Formula  Case  Theory  Remark  Result
α-cristobalite SiO2(101) with 4.9 single silanols per nm²  reaction O-InMe2* + H2O2 → O-InMe(OMe)* + H2O (oxidant's insertion; following O-H* + InMe3 → O-InMe2* + CH4; the grafted In is bonded to one O and one OH of the surface), 1.63 nm² cell  rev-vdW-DF2//r2SCAN+rVV10  not checked against measurements  reactant Ead (negative for exothermic adsorption) -0.80 eV; reaction energy ΔE at the best site sampled, with reactants and products at infinite separation -3.19 eV
ZrF₄ (amorphous)  ligand transfer F* + SiHCl(CH3)2 → Cl* + SiHF(CH3)2, which hands Cl to a top Zr atom (originally bonded to 6 F), 1.39 nm² supercell  HSE06-D3(BJ)//r2SCAN+rVV10  not checked against measurements; one site of one small amorphous model  binding energy of the reactant on the surface before reaction (negative if bound) -0.76 eV; reaction energy at infinite separation of both reactants and products -0.12 eV; energy of the adsorbed products relative to the separated reactants, before desorption -0.83 eV; reaction energy of the product desorption step 0.71 eV
H/Si(110) at a coverage of one H on every top-layer Si atom  etch step H2O2(g) → H2O (near the surface, with no covalent bond to it) + O (on the site's own Si and its neighbour H), with the surface's Si-H (the named bond) parted (the first reaction of H2O2 near the Si-H end group's bond of (*Si)(*SiH)2SiH), cell area 1.25 nm²  rev-vdW-DF2//r2SCAN+rVV10  not checked against measurements  initial-state adsorption energy Ead (negative for binding) -0.20 eV; relative energy of the product (separated reactants = 0) -4.24 eV
adsorbate-free α-Al₂O₃(0001)  etch step CF4(g) → CF2 (on 1 O) + 2 F (each on 1 Al), with the surface's O-Al formed, and O-Al parted (CF4 breaking its C-F bond), 1.37 nm² supercell  RPBE//r2SCAN+rVV10  not checked against measurements  binding energy of the reactant on the surface before reaction (negative if bound) 0.12 eV; energy of reaction, separated reactants to product -2.01 eV
hydroxylated monoclinic HfO2(001), with 7.6 bridging OH per nm²  reaction O-AlMe(OiPr)* + H2O → O-Al(OH)(OiPr)* + CH4 (co-reactant's ligand exchange; following O-H* + AlMe2(OiPr) → O-AlMe(OiPr)* + CH4; the grafted Al is bonded to two O and one OH of the surface), 1.06 nm² cell  r2SCAN+rVV10  not checked against measurements  reactant Ead (negative for exothermic adsorption) -1.16 eV; energy of reaction ΔEr (reactants and products both separated) -1.62 eV; energy of reaction with all products still adsorbed, relative to the isolated reactants -1.91 eV; energy cost of releasing the product molecule from the surface into the gas phase 0.29 eV
HfF₄ (amorphous)  ligand transfer F* + HBr → Br* + HF, which hands Br to a top Hf atom (originally bonded to 6 F), 1.39 nm² supercell  ωB97M-V//r2SCAN+rVV10  not checked against measurements; one site of one small amorphous model  binding energy of the reactant on the surface before reaction (negative if bound) -0.46 eV; reaction energy at infinite separation of both reactants and products 0.17 eV; energy of the adsorbed products relative to the separated reactants, before desorption -0.37 eV; reaction energy of the product desorption step 0.54 eV
CuCl(110)  ligand transfer Cl* + HCOOH → HCOO* + HCl, which hands HCOO to a top Cu atom (originally bonded to 3 Cl), 1.60 nm² cell  r2SCAN+rVV10  not checked against measurements; the whole slab distorted, so it may not be the real surface  binding energy of the reactant on the surface before reaction (negative if bound) -0.69 eV; reaction energy at infinite separation of both reactants and products 0.51 eV; energy of the adsorbed products relative to the separated reactants, before desorption 0.23 eV; reaction energy of the product desorption step 0.28 eV
otherwise clean InN(112̄0) surface  reaction H2(g) + Cl* → H* + HCl(g) (exchange with a surface group; the molecule's H atom bonds to the surface group's Cl atom, and the rest of the molecule stays on the surface) at a surface In atom, H adsorbed on a neighbouring N atom, 1.40 nm² slab cell  r2SCAN+rVV10  not checked against measurements  pre-reaction adsorption energy, negative when bound -0.14 eV; E_rxn (separated products vs. separated reactants) 1.29 eV
Ti-terminated TiN(111) surface, free of adsorbates  etch step HF(g) → F (on 3 Ti) + H (on 3 Ti) (HF breaking its H-F bond), 0.93 nm² supercell  r2SCAN+rVV10  not checked against measurements; its electronic state is in doubt; r2SCAN+rVV10's magnetism here may be an artefact  binding energy of the reactant on the surface before reaction (negative if bound) -0.56 eV; energy of reaction, separated reactants to product -3.79 eV
amorphous Si2N2O with 1.7 NH2, 3.4 OH and 3.4 NH per nm²  etch step (*N)(*O)2SiF + H2O(g) → (*O)2SiF(OH) + *NH (H2O breaking the Si-N back bond), at the Si that starts bonded to F at 1.59, O at 1.62, O at 1.62 and N at 1.70 Å, whose 1.70 Å bond breaks, 1.18 nm² cell  HSE06-D3(BJ)//r2SCAN+rVV10  not checked against measurements; one patch of a glass that a learned potential made; one site of one small amorphous model; the surface is metastable, as it has a lower form  initial-state adsorption energy Ead (negative for binding) -0.82 eV
bare InAs(110)  reaction Zn(C2H5)2(g) → ZnC2H5* + C2H5* (dissociative adsorption; ZnC2H5 goes to the As atom and C2H5 to the In atom) at two bonded surface atoms (bare In and bare As), 1.57 nm² supercell  RPBE//r2SCAN+rVV10  not checked against measurements  pre-reaction adsorption energy, negative when bound 0.42 eV; product energy referenced to the separated reactants -0.08 eV
AlN(101̄0) with every surface Al capped by one NH₂ and every surface N by one H  reaction N-AlH2(NEtMe2)* + NH3 → N-AlH(NH2)(NEtMe2)* + H2 (co-reactant's ligand exchange; following N-H* + AlH3(NEtMe2) → N-AlH2(NEtMe2)* + H2; the grafted Al is bonded to one N and two NH2 of the surface), cell area 0.93 nm²  rev-vdW-DF2//r2SCAN+rVV10  not checked against measurements; a ligand had already left the adsorbed group, unlike in the equation; the reference surface relaxed to a lower form; the starting fragment isn't quite the equation's  reactant Ead (negative for exothermic adsorption) -0.32 eV; energy of reaction ΔEr (reactants and products both separated) -0.64 eV; reaction energy ΔE at the best site sampled, with reactants and products at infinite separation -0.68 eV; energy of reaction with all products still adsorbed, relative to the isolated reactants -0.72 eV; energy cost of releasing the product molecule from the surface into the gas phase 0.08 eV
β-Si₃N₄(0001) with respective NH₂ and NH surface densities of 6.0 and 6.0 nm⁻²  reaction N-SiH2(NEt2)* + NH2 → N-SiH2(NEtCHMe)* + NH3 (hydrogen abstraction by a radical; following N-H* + SiH2(NEt2)2 → N-SiH2(NEt2)* + HNEt2; the grafted Si is bonded to one NH of the surface), cell area 1.50 nm²  HSE06-D3(BJ)//r2SCAN+rVV10 with a ωB97M-V cluster correction  not checked against measurements; no other adsorption site was searched  reactant Ead (negative for exothermic adsorption) 0.00 eV
bare SrO-terminated tetragonal SrTiO₃(001)  etch step CH3F(g) → CH3 (on 1 O) + F (on 2 Sr), with the surface's Ti-O parted (CH3F breaking its C-F bond), 1.21 nm² supercell  RPBE//r2SCAN+rVV10  not checked against measurements  binding energy of the reactant on the surface before reaction (negative if bound) -0.03 eV; energy of reaction, separated reactants to product -1.34 eV
bare Co(0001)  reaction GaMe3 → GaMe2* + Me* (dissociative adsorption), 0.84 nm² cell  RPBE//r2SCAN+rVV10  not checked against measurements  pre-reaction adsorption energy, negative when bound 0.39 eV; product energy referenced to the separated reactants -0.46 eV; product energy referenced to the separated reactants, at the energetically preferred site found -0.52 eV
otherwise Cl-covered Ge(001)-2×1  reaction AsH2C(CH3)3(g) → AsHC(CH3)3* + H* (dissociative adsorption) at the two atoms of one dimer (bare Ge and bare Ge), 2.56 nm² cell  r2SCAN+rVV10  not checked against measurements  pre-reaction adsorption energy, negative when bound -1.91 eV; product energy referenced to the separated reactants -1.99 eV
CaF2(111)  ligand transfer F* + Sn(acac)2 → acac* + SnF(acac), which hands acac to a top Ca atom (originally bonded to 7 F), 1.52 nm² cell  ωB97M-V//r2SCAN+rVV10  not checked against measurements  binding energy of the reactant on the surface before reaction (negative if bound) -1.09 eV; reaction energy at infinite separation of both reactants and products 0.29 eV; energy of the adsorbed products relative to the separated reactants, before desorption -1.12 eV; reaction energy of the product desorption step 1.41 eV
clean Ge(001)-2×1  reaction Ge2H6(g) → Ge2H5* + H* (dissociative adsorption; Ge2H5 goes to the Sn atom and H to the Ge atom) at neighbouring atoms of two dimers in one row (bare Ge and bare Sn), 2.56 nm² cell  rev-vdW-DF2//r2SCAN+rVV10  not checked against measurements  pre-reaction adsorption energy, negative when bound -0.49 eV; product energy referenced to the separated reactants -1.10 eV
clean GaAs(111)A-2×2  reaction GaCl3(g) → GaCl2* + Cl* (dissociative adsorption; GaCl2 goes to the As atom and Cl to the Ga atom) at two bonded surface atoms (bare Ga and bare As), 1.66 nm² cell  r2SCAN+rVV10  not checked against measurements  pre-reaction adsorption energy, negative when bound -1.82 eV; product energy referenced to the separated reactants, at the energetically preferred site found 0.07 eV
bare GaP(110)  etch step *GaBr + HBr(g) → *GaBr-Br + H (on 1 P), where Br is shared with Ga (HBr splitting its H-Br bond; once the site has reacted with 1 HBr), 1.25 nm² cell  ωB97M-V//r2SCAN+rVV10  not checked against measurements  binding energy of the reactant on the surface before reaction (negative if bound) -0.64 eV
fivefold site of ScF₃(100)  ligand transfer F* + BBr3 → Br* + BFBr2, which hands Br to a top Sc atom (originally bonded to 5 F), 1.62 nm² supercell  r2SCAN+rVV10  not checked against measurements  binding energy of the reactant on the surface before reaction (negative if bound) -1.49 eV; reaction energy at infinite separation of both reactants and products -0.73 eV; energy of the adsorbed products relative to the separated reactants, before desorption -2.18 eV; reaction energy of the product desorption step 1.45 eV
bare bixbyite In2O3(111)  etch step *InCl + HCl(g) → *InCl-Cl + H (on 1 O) (HCl splitting its H-Cl bond; once the site has reacted with 1 HCl), 1.78 nm² cell  HSE06-D3(BJ)//r2SCAN+rVV10  not checked against measurements  initial-state adsorption energy Ead (negative for binding) -0.39 eV
otherwise clean AlSb(110)  reaction AsH3(g) + CH3* → AsH2* + CH4(g) (exchange with a surface group; the molecule's H atom bonds to the surface group's C atom, and the rest of the molecule stays on the surface) at a surface Al atom, a neighbouring Sb bears H, 1.61 nm² cell  RPBE//r2SCAN+rVV10  not checked against measurements  pre-reaction adsorption energy, negative when bound -0.27 eV; E_rxn (separated products vs. separated reactants) -0.73 eV; E(adsorbed products) − E(separated reactants), before desorption -0.59 eV; E_des (product) -0.14 eV
4H-SiC(0001) with all other sites capped by H  reaction H(g) + SiH2Cl* → SiH2* + HCl(g) (abstraction by a radical) at a surface Si atom, H adsorbed on a neighbouring Si atom, 0.98 nm² slab cell  rev-vdW-DF2//r2SCAN+rVV10  not checked against measurements  pre-reaction adsorption energy, negative when bound -0.03 eV; E_rxn (separated products vs. separated reactants) -0.31 eV; E(adsorbed products) − E(separated reactants), before desorption -0.42 eV; E_des (product) 0.12 eV
LiF(100)  ligand transfer F* + NbCl5 → Cl* + NbFCl4, which hands Cl to a top Li atom (originally bonded to 5 F), 1.18 nm² supercell  r2SCAN+rVV10  not checked against measurements  binding energy of the reactant on the surface before reaction (negative if bound) -1.26 eV; reaction energy at infinite separation of both reactants and products 0.05 eV; energy of the adsorbed products relative to the separated reactants, before desorption -1.00 eV; reaction energy of the product desorption step 1.05 eV
hydroxylated monoclinic ZrO2(-111), with 4.5 bridging OH per nm²  reaction O-Zr(NEt2)3* + H2O → O-Zr(NEt2)2(OH)* + HNEt2 (co-reactant's ligand exchange; following O-H* + Zr(NEt2)4 → O-Zr(NEt2)3* + HNEt2; the grafted Zr is bonded to two O of the surface), 1.33 nm² cell  r2SCAN+rVV10  not checked against measurements  reactant Ead (negative for exothermic adsorption) -1.29 eV; reaction energy ΔE at the best site sampled, with reactants and products at infinite separation -1.08 eV
bare Cu(111) facet  reaction AlHMe2 → AlMe2* + H* (dissociative adsorption), 0.88 nm² supercell  r2SCAN+rVV10  not checked against measurements  pre-reaction adsorption energy, negative when bound -1.75 eV; product energy referenced to the separated reactants -1.87 eV
otherwise clean InP(111)A with the 2×2 reconstruction  reaction AsH2C(CH3)3(g) + Cl* → AsHC(CH3)3* + HCl(g) (exchange with a surface group; the molecule's H atom bonds to the surface group's Cl atom, and the rest of the molecule stays on the surface) at a surface In atom, H adsorbed on a neighbouring P atom, 1.80 nm² slab cell  ωB97M-V//r2SCAN+rVV10  not checked against measurements  pre-reaction adsorption energy, negative when bound -0.96 eV; E_rxn (separated products vs. separated reactants) 0.79 eV; E(adsorbed products) − E(separated reactants), before desorption 0.54 eV; E_des (product) 0.24 eV
hydroxyl-covered (0001) face of hexagonal La₂O₃ with an areal density of 10.0 OH nm⁻²  reaction O-La(iPrCp)2* + H2O → O-La(iPrCp)(OH)* + iPrCpH (co-reactant's ligand exchange; following O-H* + La(iPrCp)3 → O-La(iPrCp)2* + iPrCpH; the grafted La is bonded to one O and two OH of the surface), 1.20 nm² supercell  r2SCAN+rVV10  not checked against measurements  pre-reaction adsorption energy, negative when bound -0.80 eV; E_rxn (separated products vs. separated reactants) 0.95 eV; overall reaction energy at the best site found, separated reactants to separated products 0.28 eV; E(adsorbed products) − E(separated reactants), before desorption -0.15 eV; E_des (product) 1.09 eV
hydroxylated (110) face of rutile SnO₂ with 4.7 terminal OH and 4.7 bridging OH per nm²  reaction OH* + AcOH → OAc* + H2O (surface group's replacement), 1.29 nm² supercell  HSE06-D3(BJ)//r2SCAN+rVV10  not checked against measurements; sensitive to the slab's thickness  pre-reaction adsorption energy, negative when bound -0.76 eV; E_rxn (separated products vs. separated reactants) -0.32 eV; E(adsorbed products) − E(separated reactants), before desorption -0.49 eV; E_des (product) 0.17 eV
otherwise clean GaN(101̄0) surface  reaction SiH4(g) + NH2* → NH(SiH3)* + H2(g) (exchange with a surface group; the molecule's Si atom gives one of its own H atoms to the leaving group, and takes the surface's) at a surface Ga atom, H adsorbed on a neighbouring N atom, 1.32 nm² slab cell  r2SCAN+rVV10  not checked against measurements; the reference surface relaxed to a lower form; the surface rearranged as it relaxed  pre-reaction adsorption energy, negative when bound -0.56 eV
hydroxylated anatase TiO₂(001) with 4.7 terminal OH/nm²  reaction O-TiF3* + H2O → O-TiF2(OH)* + HF (co-reactant's ligand exchange; following O-H* + TiF4 → O-TiF3* + HF; the grafted Ti is bonded to one O and one OH of the surface), 1.28 nm² supercell  rev-vdW-DF2//r2SCAN+rVV10  not checked against measurements  pre-reaction adsorption energy, negative when bound -0.58 eV; E_rxn (separated products vs. separated reactants) 0.44 eV; overall reaction energy at the best site found, separated reactants to separated products 0.20 eV; E(adsorbed products) − E(separated reactants), before desorption 0.07 eV; E_des (product) 0.37 eV